Calculated properties

| crystal | space group | system | method | remark | result |
|---|---|---|---|---|---|
| Hf(NH3)I4 adsorbed on Hf/N-terminated HfN(100) | - | - | r2SCAN+rVV10//rev-vdW-DF2 | the same calculation in rev-vdW-DF2 missed its lab check | formation energy referenced to solid Hf and gas-phase HI, NH3 and H2 -11.93 eV |
| hexagonal tantalum nitride | P-6m2, #187 | I_{i} diffusion, host N pushed off its site and replaced by I in the relaxed initial state | r²SCAN | not checked against measurements; the small cell strains the interstitial, raising its energy; the small cell strains the saddle, raising its energy; a lower path may have been missed | migration barrier for 3D diffusion without ZPE correction 7.15 eV; 3D migration energy barrier Em with zero-point correction 7.14 eV |
| interstitial oxygen in amorphous indium gallium zinc oxide (In:Ga:Zn = 10:1:1) | - | site that relaxes to a peroxide ion in charge state 0, with one O bonded to In at 2.23 and 2.25 Å and the second O to Zn at 1.97 Å and In at 2.26 and 2.41 Å, EF = E_CBM, μ referenced to ½O2 | HSE06 (relaxed in HSE06) | a learned potential made the glass; not checked against measurements, and a related check on crystals missed; one site in one model | energy of formation for charge state -2 0.03 eV |
| elementary step *BOC(CH3)(CHC(CH3)(O)) → *acac + *B over Rh(100) | - | acac: acetylacetonate | harmonic transition-state theory on r2SCAN+rVV10//rev-vdW-DF2 | the same calculation in rev-vdW-DF2 missed its lab check on barriers | lg(k_fwd/s⁻¹) at 200 °C 1.4; lg(k_fwd/s⁻¹) at 300 °C 3.5; lg(k_fwd/s⁻¹) at 400 °C 4.9; log10 of the reverse rate constant in s⁻¹ at 300 °C, per site at unit coverages 4.1 |
| Au(111) (clean surface) | - | ordered monolayer of the sulfonic acid C6H6O3S (R-SO3H → RSO3* + ½ H2, R = phenyl), 4.58 molecules per square nanometre, with 2 in the computational cell | optB88-vdW on rev-vdW-DF2 geometries | this kind of calculation missed its lab check; such changes were mostly too negative; noisy by about 0.05 eV; without the herringbone reconstruction | ΔΦ -1.60 eV |
| dicobalt hexacarbonyl tert-butylacetylene adsorbed on bare Cu2O(111) | - | undissociated, 0.81 molecules/nm² | rev-vdW-DF2//r2SCAN+rVV10 | not checked against measurements; partly dissociated, with a bond stretched by over 18%; the surface is metastable, as it has a lower form; a bond of the surface opens | binding energy to the surface (negative if bound) -1.30 eV |
| 4H-silicon carbide | P63mc, #186 | arsenic substituting for silicon adjacent to beryllium substituting for silicon, 4H polytype, charge -1, on the Si site with 4 C at 1.89 to 1.90 Å, atom: As with 4 C at 1.88 to 1.95 Å, part of the defect | PBEsol ΔSCF on r2SCAN geometries | such values missed their lab check | As 3d XPS chemical shift vs. As on the Si site (q = +1) -0.93 eV |
| SiHCl3 adsorbed on GaN(0001) with OH on 3/4 of the top Ga atoms and H2O on the remaining 1/4 | - | coverage 0.95 per nm², reacted: split into SiOH2Cl2 (with OH from the surface, unbound) and Cl (on Ga), 1 Si-Cl bond opened | RPBE-D3//r2SCAN+rVV10 | not checked against measurements; the slab has an unscreened polarization field; the surface is metastable, as it has a lower form; other products may be lower | E_ads for reactive adsorption from the gas phase (negative if exothermic) -1.30 eV |
| aqueous-phase Si–N bond breaking by NH3 in silicon nitride modeled by the Si(NH2)3-NH2 cluster | - | plus 3 explicit H2O, etchant conc. 1 M, proceeding associatively | r2SCAN-D4/SMD//B3LYP-D4 | this method missed its lab check | Gibbs free energy of the reactant complex relative to the separated reactants at 25 °C 12.5 kJ mol⁻¹; G(TS1) − G(separated reactants) for Si–N formation at 25 °C 52.4 kJ mol⁻¹; ΔG of the first intermediate (adduct) vs. separated reactants at 25 °C 48.9 kJ mol⁻¹; Gibbs free energy change from the isolated reactants to the second transition state (hydrogen transfer) at 25 °C 52.4 kJ mol⁻¹; ΔG(IM2) relative to isolated reactants (adduct, T = 25 °C) 50.6 kJ mol⁻¹; G(TS3, H transfer) − G(isolated reactants) at 25 °C 52.7 kJ mol⁻¹ |
| gaseous Cu(NH2)(acac) | - | name: (acetylacetonato)(amido)copper | G0W0@ωB97X-D3(BJ)//ωB97X-D3(BJ) | not checked against measurements | EB of occupied level 31 (numbered from the HOMO, degenerate levels grouped) 15.9 eV; EB of occupied level 32 (numbered from the HOMO, degenerate levels grouped) 16.2 eV; EB of occupied level 33 (numbered from the HOMO, degenerate levels grouped) 16.4 eV; EB of occupied level 34 (numbered from the HOMO, degenerate levels grouped) 16.6 eV; EB of occupied level 35 (numbered from the HOMO, degenerate levels grouped) 17.8 eV; EB of occupied level 36 (numbered from the HOMO, degenerate levels grouped) 19.3 eV |
| amorphous gallium-zinc oxide (1:2 Ga:Zn) | - | Zn atom (bonded to 5 O; to 4 O without the defect; 3.40 Å from the defect) at interstitial H (charge -1; as a hydroxyl; nearest metals Ga at 2.4 Å, Ga at 2.5 Å, Zn at 2.8 Å, Ga at 2.8 Å and Zn at 3.3 Å) | HSE06 on r2SCAN geometries | such values missed their lab check; a learned potential made the glass; it may ionize in a larger cell; metals trap two of the electrons, and in HSE06 such forms are almost never as stable as charge +1; includes a lasting rearrangement of the glass | C_Q (e²qQ/h) of ⁶⁷Zn -21.3 MHz |
| aqueous Si-Si bond oxidation with H2O2 as the oxidant in the Si(OH)3-Si(SiH3)2GeH3 cluster used to model SiGe | - | 3 additional explicit water molecules, 1 M etchant, stepwise oxidation | ωB97M-V/SMD//B3LYP-D4 | this method missed its lab check; in ωB97M-V/SMD it lies below a neighboring minimum, so is no barrier from that side | G(TS1) − G(separated reactants) for Si–O bond formation with H transfer at 25 °C 69.6 kJ mol⁻¹ |
| C solute at the bcc W Σ13 (510)[001] STGB | - | interstitial solute, areal density 3.91 nm⁻² | r²SCAN | - | d_min(C-W) 2.24 Å; net Bader charge of the C solute atom -1.56 e; dilation normal to the GB plane relative to the clean GB 0.06 Å |
| conversion of Ru(acac)2(CO)2* to co-adsorbed Ru(acac)(CO)2* and acac* on Ru(0001) covered beforehand with 12.6 Si per nm² | - | 1.59 nm² cell, acac: acetylacetonate | optB88-vdW//rev-vdW-DF2 | the same calculation in rev-vdW-DF2 missed its lab check on clean surfaces' barriers; the surface itself rearranges; an adsorbed state may be short-lived; the layer has a lower arrangement that the search missed; the search may have missed a lower arrangement of the layer; the path may rise further; only an estimate, as no saddle converged | barrier height from the adsorbed reactant to the transition state 0.85 eV |
| amorphous InGaZnO4 with 6.9 OH per nm² | - | band of the Si-N stretch of NH bonded to C and Si (mixed with the rock of SiH2 bonded to N and O; one mode per cell) at the reacting site before the step O-H* + O-SiH2(NHtBu)* → (O)2SiH2* + tBuNH2 (earlier: SiH2(NHtBu)2 binds at O-H and loses NHtBu as tBuNH2), 1.2 nm² cell | r2SCAN+rVV10 | not checked against measurements; one small patch, and a learned potential made the glass | IIR per cell (E ⊥ surface) 1.4 km/mol |
| cubic rhodium aluminide | Pm-3m, #221 | silicon diffusion by exchange with a vacancy, starting from Si_Rh + V_Rh, lowest-energy pair with Si moved to the Al site | RPBE on r2SCAN geometries | not checked against measurements; a lower resting form in this method isn't counted; the host rearranges differently round the pair and the lone vacancy | solute–vacancy binding energy (positive = attractive) 0.02 eV |